Simulation summary

trigonal GaAlNP (space group P3m1), neutral Ga_N, 36-site supercell, all Δμ = 0 relative to the elemental phases by PBEsol => defect formation energy 2.85 eV
Ta3NbO10 (space group Amm2), neutral O vacancy (site 5 of 6), 28-atom cell, from the pure elements by SevenNet-l3i5 (machine-learned potential) => defect formation energy 6.22 eV
cubic Ga₄SbAs₃ (space group P-43m), neutral V_Ga, 32-site supercell, all Δμ = 0 relative to the elemental phases by PBEsol (remark: doubtful: it includes the strain energy of another functional's geometry) => defect formation energy 2.87 eV
hexagonal KCaCO₃F (space group P-6m2), neutral V_O, 28-site supercell, all Δμ = 0 relative to the elemental phases by PBE => defect formation energy 4.56 eV